Simulation summary

a collision-limit estimate on PBE0-D3(BJ) predicts that the gas-phase reaction [LaMe3]2 → 2 LaMe3 (remark: not checked against measurements) has a log10 of an upper bound on the high-pressure rate constant in s⁻¹ (200 °C) of -4.6, a log10 of an upper bound on the high-pressure rate constant in s⁻¹ (300 °C) of -0.4 and a log10 of an upper bound on the high-pressure rate constant in s⁻¹ (400 °C) of 2.5.
a collision-limit estimate on r2SCAN-D4//PBE0-D3(BJ) gives the gas-phase reaction Rh(C5Me5)(chd) → Rh(chd) + C5Me5 (chd: 1,3-cyclohexadiene) (remark: not checked against measurements; a structure keeps a stray imaginary mode) a log10 of an upper bound on the high-pressure rate constant in s⁻¹ (200 °C) of -26.2, a log10 of an upper bound on the high-pressure rate constant in s⁻¹ (300 °C) of -18.0 and a log10 of an upper bound on the high-pressure rate constant in s⁻¹ (400 °C) of -12.2.
a collision-limit estimate on PBE0-D3(BJ) gives the gas-phase reaction Mo(CO)5(CNMe) → Mo(CO)4(CNMe) + CO (CNMe: methyl isocyanide) (remark: not checked against measurements) a log10 of an upper bound on the high-pressure rate constant in s⁻¹ (200 °C) of -0.3, a log10 of an upper bound on the high-pressure rate constant in s⁻¹ (300 °C) of 3.0 and a log10 of an upper bound on the high-pressure rate constant in s⁻¹ (400 °C) of 5.3.
a collision-limit estimate on PBE0-D3(BJ) predicts that the gas-phase reaction MoF5(OtBu) → MoF5 + OtBu (remark: not checked against measurements) has a log10 of an upper bound on the high-pressure rate constant in s⁻¹ (400 °C) of -1.1.
a collision-limit estimate on PBE0-D3(BJ) gives the gas-phase reaction W(CO)5(NCMe) → W(CO)5 + MeCN (NCMe: acetonitrile) (remark: not checked against measurements) a log10 of an upper bound on the high-pressure rate constant in s⁻¹ (200 °C) of 1.2, a log10 of an upper bound on the high-pressure rate constant in s⁻¹ (300 °C) of 4.1 and a log10 of an upper bound on the high-pressure rate constant in s⁻¹ (400 °C) of 6.2.
a collision-limit estimate on ωB97M-V//PBE0-D3(BJ) predicts that the gas-phase reaction Ni(C5Me5)2 → Ni(C5Me5) + C5Me5 (remark: not checked against measurements; a ground state's spin is unsure) has a log10 of an upper bound on the high-pressure rate constant in s⁻¹ (200 °C) of -17.7, a log10 of an upper bound on the high-pressure rate constant in s⁻¹ (300 °C) of -10.9 and a log10 of an upper bound on the high-pressure rate constant in s⁻¹ (400 °C) of -6.2.
a collision-limit estimate on r2SCAN-D4//PBE0-D3(BJ) predicts that the gas-phase reaction HfCpMe3 → HfCpMe2 + Me (remark: not checked against measurements) has a log10 of an upper bound on the high-pressure rate constant in s⁻¹ (200 °C) of -15.8, a log10 of an upper bound on the high-pressure rate constant in s⁻¹ (300 °C) of -9.9 and a log10 of an upper bound on the high-pressure rate constant in s⁻¹ (400 °C) of -5.8.
a collision-limit estimate on ωB97M-V//PBE0-D3(BJ) gives the gas-phase reaction LaCp2Cl → LaCp2 + Cl (remark: not checked against measurements) a log10 of an upper bound on the high-pressure rate constant in s⁻¹ (200 °C) of -42.6, a log10 of an upper bound on the high-pressure rate constant in s⁻¹ (300 °C) of -32.2 and a log10 of an upper bound on the high-pressure rate constant in s⁻¹ (400 °C) of -24.9.
a collision-limit estimate on ωB97M-V//PBE0-D3(BJ) gives the gas-phase reaction LaCp2(iBu) → LaCp2 + iBu (remark: not checked against measurements) a log10 of an upper bound on the high-pressure rate constant in s⁻¹ (200 °C) of -9.8, a log10 of an upper bound on the high-pressure rate constant in s⁻¹ (300 °C) of -4.5 and a log10 of an upper bound on the high-pressure rate constant in s⁻¹ (400 °C) of -0.7.
a collision-limit estimate on CCSD(T)//PBE0-D3(BJ) gives the gas-phase reaction Al(SiH3)Cl2 → Al(SiH3)Cl + Cl (remark: not checked against measurements) a log10 of an upper bound on the high-pressure rate constant in s⁻¹ (200 °C) of -36.2, a log10 of an upper bound on the high-pressure rate constant in s⁻¹ (300 °C) of -26.9 and a log10 of an upper bound on the high-pressure rate constant in s⁻¹ (400 °C) of -20.4.